DFT results

Pt2BiTe3 (space group P-3m1), neutral Te vacancy, 36-atom cell, from the pure elements by SevenNet-l3i5 (machine-learned potential) -> ΔEf 1.51 eV
PtPdCuSn (space group I-4m2), Ni substituting for Pt, 1 in 8 by MACE-MPA-0 (machine-learned potential) -> substitutional energy 0.57 eV
SrCa4O5 (space group C2/m) by LDA (remark: doubtful) -> average electron effective mass 0.53 m_e
monoclinic RbLiZnO2 (space group No. 12), S at the O position (3-fold site), 8.33% S by HSE06 -> calculated widest band gap in the vicinity of the Fermi level 3.731 eV, calculated ε(lowest unoccupied) − ε(highest occupied) 3.731 eV
Pd5Ag4Zn (space group P4/mmm) by PBEsol -> lowest zone-centre optic mode frequency (negative when imaginary) 46.15 cm⁻¹
orthorhombic ordered BaGa1.5Al0.5 (space group No. 69), K at the Ba position (next to 4 Al and 8 Ga), 1 in 8 by r²SCAN -> a 8.830 Å, length of lattice vector b 10.43 Å, lattice parameter c 15.32 Å, ⟨d⟩ from the doped site to its 12 NNs 3.673 Å, change in average atomic volume -0.250 %
monoclinic Ta11Mo5 (space group No. 6), neutral Mo-on-Ta antisite defect (site 2 of 8), 32-atom cell by HSE06 -> density of states N(E) averaged over approximately EF ± 0.4 eV 0.829 states/eV per atom
CrMo2CN2 (space group P-6m2), P substituting for N, 1 in 8 by PBEsol -> substitutional energy 1.34 eV